Calculated properties

the reaction H2* + Cl* → HCl* + H* on Al-terminated Al3Ti(110) precovered with 11.4 Cl per nm² (1.4 nm² cell) was studied in rev-vdW-DF2 (remark: the layer has a lower arrangement that the search missed; the barrier may be far too high, as the path may not begin at the reactant's lowest pose; the surface itself rearranges; the layer rearranges into a higher form than its reference, and a lower one may exist; may include a further rebuilding of the surface; a lower path, on which other bonds change too, may exist; a lower path may have been missed), where its H···H distance in the TS, breaking bond equals 1.16 Å, its H–Cl distance in the transition state, forming bond equals 1.43 Å, its magnitude of the TS imaginary frequency with the slab atoms held fixed equals 142 cm-1, its net charge on the adsorbate at the saddle point (Bader partitioning) equals -0.78 e and its ZPE correction to E_a,fwd equals 0.03 eV. Within rev-vdW-DF2, H₂_ads + I_ads -> HI_ads + H_ads on Mo₅Si₃(110) (Si-terminated) is found to have a H···H distance in the TS, breaking bond of 1.45 Å, a H–I distance in the transition state, forming bond of 1.75 Å, a magnitude of the TS imaginary frequency with the slab atoms held fixed of 455 cm-1, a net charge on the adsorbate at the saddle point (Bader partitioning) of -0.57 e and a ZPE correction to E_a,fwd of 0.00 eV. the reaction H2* → 2 H* on Al-terminated γ-TiAl(110) precovered with 4.4 N(CH3)2 per nm² (surface cell area 1.37 nm²) was studied in rev-vdW-DF2 (remark: the saddle is mainly another motion than the bond's breaking), where its H···H distance in the TS, breaking bond equals 0.77 Å, its magnitude of the TS imaginary frequency with the slab atoms held fixed equals 380 cm-1, its net charge on the adsorbate at the saddle point (Bader partitioning) equals -0.11 e and its ZPE correction to E_a,fwd equals 0.03 eV.